1. CsSi in I4₁/acd, tetragonal: r2SCAN+rVV10 density 3.66 g cm⁻³, E_compound − E_competing phases 5 meV per atom, cohesive energy E_c 2.99 eV atom⁻¹
2. Ni₄ScLa₃ in Pm, monoclinic: r2SCAN density 6.94 g cm⁻³, cohesive energy E_c 4.59 eV atom⁻¹, density of states at the Fermi level 0.688 per eV per atom
3. In₂ZnSiP₄ in I4̄2m, tetragonal: r2SCAN+rVV10 density 4.22 g cm⁻³, cohesive energy E_c 3.59 eV atom⁻¹
4. V₄HfLu₃O₁₂ in P2₁/m, monoclinic: r2SCAN density 8.42 g cm⁻³, E_compound − E_competing phases 30 meV per atom, cohesive energy E_c 6.83 eV atom⁻¹, density of states at the Fermi level 0.16 per eV per atom
5. Nb₂O₅ in P4₂/m, tetragonal: r2SCAN density 4.65 g cm⁻³, E_compound − E_competing phases 72 meV per atom, cohesive energy E_c 6.68 eV atom⁻¹; vs experiment: Nb2O5 (phase not stated): density = 4.548 g/cm³ (293 K), cohesive energy = 6.79 eV per atom
6. Bi₂O₃ in P2₁2₁2, orthorhombic: r2SCAN density 8.57 g cm⁻³, E_compound − E_competing phases 33 meV per atom, cohesive energy E_c 3.87 eV atom⁻¹; vs experiment: Bi2O3 (P21/c): cohesive energy = 3.61 eV per atom (heats of formation); Bi2O3 (monoclinic, P21/c): density = 9200 kg/m³
7. wurtz-stannite MgCu₂SiS₄: r2SCAN density 3.43 g cm⁻³, E_compound − E_competing phases 2 meV per atom, cohesive energy E_c 4.09 eV atom⁻¹; vs experiment: density = 3.392 g/cm³ (orthorhombic, from X-ray cell)
8. AlRu₂Pa in Fm3̄m, cubic: r2SCAN density 11.13 g cm⁻³, cohesive energy E_c 6.23 eV atom⁻¹, density of states at the Fermi level 0.492 per eV per atom